First-principles data

[r2SCAN+rVV10] a-Si35Te50Se15 (remark: a learned potential made the glass): mass density (ρ) = 4.065 g cm⁻³, elastic modulus = 15.5 GPa, mean number of nearest neighbours = 2.71, mean bond length = 2.478 Å, energy of formation = -0.0679 eV per atom
[r2SCAN+rVV10] amorphous 58Ga2O3-31.9ZnO-10.1In2O3 (mol%) (remark: a learned potential made the glass): mass density (ρ) = 5.504 g cm⁻³, elastic modulus = 110 GPa, ⟨CN_cation⟩ = 4.67, mean bond length = 1.949 Å, energy of formation = -1.90 eV per atom
[r2SCAN+rVV10] amorphous 55.5SiO2-15.6Al2O3-28.9CaO (mol%) (remark: a learned potential made the glass): mass density (ρ) = 2.638 g cm⁻³, elastic modulus = 74.5 GPa, ⟨CN_cation⟩ = 4.55, mean bond length = 1.928 Å, energy of formation = -3.16 eV per atom
[HSE] amorphous 78.8MgO-21.2Al2O3 (mol%) (remark: a learned potential made the glass): theoretical E_g including tail states = 4.46 eV
[r²SCAN] amorphous 84.4HfO2-9.2Lu2O3-6.4Al2O3 (mol%) (remark: a learned potential made the glass): ε(0) = 16.5
[r²SCAN] a-Hf0.78Al0.22O0.756N0.756 (remark: a learned potential made the glass): ε(0) = 24.1
[r2SCAN with HSE06's shift] amorphous 50ZnO-29GeO2-16WO3-5HfO2 (mol%) (remark: a learned potential made the glass): theoretical Tauc gap = 3.96 eV, refractive index at 633 nm = 1.916
[a learned potential] amorphous Si20Ge15Te65: mass density (ρ) = 4.643 g cm⁻³, number density (ρ_N) = 28.11 atoms/nm³, mean number of nearest neighbours per atom = 2.726
[r2SCAN+rVV10] amorphous 78HfO2-9.9Y2O3-12.1ZrO2 (mol%) (remark: a learned potential made the glass): mass density (ρ) = 8.451 g cm⁻³, elastic modulus = 150 GPa, ⟨CN_cation⟩ = 6.55, mean bond length = 2.149 Å, energy of formation = -3.77 eV per atom
[r2SCAN with HSE06's shift] amorphous Ge50S34Se16 (remark: a learned potential made the glass; this method failed a lab check: Tauc gap, between like materials): theoretical Tauc gap = 0.913 eV
[r²SCAN] a-As20Se80 (remark: a learned potential made the glass): ε(0) = 9.56
[r2SCAN with HSE06's shift] amorphous As9S50Se41 (remark: a learned potential made the glass): refractive index at 1550 nm = 2.301
[r2SCAN with HSE06's shift] amorphous 62.5TiO2-25Bi2O3-12.5BaO (mol%) (remark: a learned potential made the glass): theoretical Tauc gap = 3.68 eV, refractive index at 633 nm = 2.320
[r2SCAN with HSE06's shift] amorphous Hf70Al30 oxynitride with 50% N (remark: a learned potential made the glass): theoretical Tauc gap = 3.43 eV, refractive index at 633 nm = 2.333
[r²SCAN] a-Ni50B40W10 (remark: a learned potential made the glass): mass density (ρ) = 9.367 g cm⁻³, mean number of nearest neighbours = 11.2, mean bond length = 2.327 Å, energy of formation = -0.109 eV per atom
[r2SCAN with HSE06's shift] amorphous Hf71Lu18Zr11 oxynitride with 50% N (remark: a learned potential made the glass): theoretical Tauc gap = 3.14 eV, refractive index at 633 nm = 2.445